harmonic transition-state theory on RPBE//rev-vdW-DF2 predicts that (CH3)3CNH2(ads) → CH3C(CH2)(CH3)NH2(ads) + H(ads) on Ir(111) at a CO precoverage of 7.8 nm⁻² (1.03 nm² cell) (remark: the layer rearranges into a higher form than its reference, and a lower one may exist; may be too fast, as any rise to the separated fragments isn't counted) has a log10(sr) at 300 °C, with sr the reactive sticking coefficient without blocking by the layer of -28.9.
harmonic transition-state theory on rev-vdW-DF2 predicts that the reaction HCOOH* → HCO* + OH* on Rh(211) precovered with 1.7 (MeCp) per nm² (1.78 nm² cell) (remark: this method missed its lab check on clean surfaces' barriers; the layer has a lower arrangement that the search missed; any barrier to entering the layer is left out) has a log10(sr) at 300 °C, with sr the reactive sticking coefficient without blocking by the layer of 0.0.